r2SCAN run on polar orthorhombic (Pca21) ZrO2 with Sc on 6.25% of the cation sites and compensating vacancies on 1.56% of the O sites, (111) film at -1% biaxial strain, one quasi-random Zr30Sc2O63 cell, uniform polarization reversal with the polar and spacer layers swapping roles (remark: the same calculation in r2SCAN+rVV10 missed its lab check; real films switch at far lower fields) finished: intrinsic coercive field for forward switching, from the steepest slope of the energy path = 8.4 MV/cm, Ec,int from the path's maximum slope, backward direction = 7.0 MV/cm